Simulation summary

According to HSE06-D3(BJ)//r2SCAN+rVV10 with a ωB97M-V cluster correction, the etch step (*O)2SiF2 + PF5(g) → (*O)SiF3 + *OPF4 (PF5 breaking the Si-O back bond) on α-quartz SiO2(0001) surface with 9.7 geminal OH groups per nm² (A_cell = 1.44 nm²) (remark: r2SCAN+rVV10 missed its lab check on barriers) has an intrinsic activation barrier (referenced to the adsorbed reactants) of 3.04 eV, a barrier height relative to the separated reactants of 2.65 eV, a reverse activation barrier of 0.45 eV and an effective barrier (largest energy rise from an earlier to a later state along the pathway) of 3.04 eV. At the HSE06-D3(BJ)//r2SCAN+rVV10 level, the etch step (*Si)2(*SiH)SiH + NH3(g) → (*Si)(*SiH)SiH(NH2) + *SiH (NH3 breaking the Si-Si back bond) on Si(100)-(2×1) slab fully H-capped at the dimers, one H per dimer atom (1.18 nm² slab cell) (remark: r2SCAN+rVV10 missed its lab check on barriers; a higher saddle may lie on the way) shows a ΔE‡ relative to the adsorbed state of 1.51 eV, a TS energy relative to separated reactants of 1.24 eV, a reverse activation barrier, E_a,rev of 0.88 eV and an overall activation energy, taken as the largest climb from any state to a later one of 1.51 eV.